First-principles data

| compound | space group | system | method | result | experiment |
|---|---|---|---|---|---|
| SiOBr₂ | P-4, #81 | - | HSE | calculated smallest direct gap 5.97 eV | - |
| Cd2Zn2TlAs3 | P63/mmc | - | r²SCAN+rVV10 | formation energy -0.2 eV/atom | - |
| Rb₂CuTaS₄ | C2, #5 | - | r²SCAN+rVV10 | net magnetic moment μ 0.0 Bohr magnetons per atom | - |
| Rb₄SnO₄ | P-1, #2 | - | r²SCAN | calculated smallest direct gap 2.89 eV | - |
| ordered Hg₀.₅Cd₀.₅P₄ | P-1, #2 | - | HSE | calculated smallest direct gap 1.35 eV | - |
| NiF₃ | P321, #150 | - | r²SCAN+U | calculated energy band gap 0.2 eV | - |
| Cs₂BiCrF₆ | I4/mmm, #139 | - | r²SCAN+U | ρ 5.14 g/cc; E_hull (compound itself excluded from the hull) 221 meV/atom | - |
| Li₂BeSiO₄ | I-4, #82 | - | r²SCANh | formation energy -2.8 eV/atom | - |
| Zr₂Pd₂GaSb | R3m, #160 | - | r²SCAN | ρ 7.91 g/cc; E_hull (compound itself excluded from the hull) 68 meV/atom; crystal binding energy relative to isolated atoms 4.95 eV/atom; Fermi-level density of states 0.23 per eV per atom | - |
| PrBS3 | P-1 | - | r²SCAN | formation energy -1.4 eV/atom | - |
| AgBiS₂ | Pnnm, #58 | - | r²SCAN+D4 | ρ 6.76 g/cc; E_hull (compound itself excluded from the hull) 37 meV/atom | AgBiS2 (matildite, P-3m1): density 7.07 g/cm³ |
| Ra4SrUO8 | C2/m | - | r²SCAN | ρ 8.00 g/cc; E_hull (compound itself excluded from the hull) 16 meV/atom; crystal binding energy relative to isolated atoms 5.61 eV/atom | - |
| half-Heusler LiMgSb | - | - | evGW0 from PBE | evGW0 direct band gap 2.73 eV | - |
| Nb₄SiSb₂ | I4/mcm, #140 | - | GGA-PBE | ρ 7.91 g/cc; E_hull (compound itself excluded from the hull) -8 meV/atom; crystal binding energy relative to isolated atoms 5.87 eV/atom; Fermi-level density of states 0.65 per eV per atom | - |
| KNaCrO₄ | Imma, #74 | - | r²SCAN+U | V/N 14 A^3/atom | - |
| orthorhombic GdVO₃ | - | - | r²SCAN+U | ρ 7.41 g/cc; E_hull (compound itself excluded from the hull) -74 meV/atom | density 7.41 g/cm³ (perovskite, from unit-cell volume) |
| ordered Cs₀.₅Li₀.₅F | C2/c, #15 | - | HSE | net magnetic moment μ 0.0 Bohr magnetons per atom | - |
| ordered Cs₀.₈K₀.₂F | I4/m, #87 | - | HSE | calculated smallest direct gap 7.43 eV | - |
| Li5Ga4 | P-3m1 | - | r²SCAN | ρ 3.91 g/cc; E_hull (compound itself excluded from the hull) -8 meV/atom; crystal binding energy relative to isolated atoms 2.50 eV/atom; Fermi-level density of states 0.14 per eV per atom | density 3.8 g/cm³ (trigonal, X-ray diffraction) |
| PbMnFe₄O₈ | P31m, #157 | - | r²SCAN+U | V/N 13 A^3/atom | - |
| CsThBrCl4 | P21/c | - | r²SCAN+rVV10 | V/N 34 A^3/atom | - |
| TlBi₂CuTe₄ | Cmc2₁, #36 | - | HSE | calculated smallest direct gap 0.94 eV | - |
| Co₂CrCl₆ | Pnnm, #58 | element: Cr | r²SCAN+U+V | mean Hubbard parameter U from r2SCAN linear-response calculations 5.72 eV; mean linear-response V (metal–ligand, r2SCAN) 0.38 eV | - |
| YNiAl₂ | Cmcm, #63 | - | derived from the RPA on formation and cohesion (on PBEsol's orbitals) | −ΔH_f per unit mass (RPA) 1.262 kJ/g | - |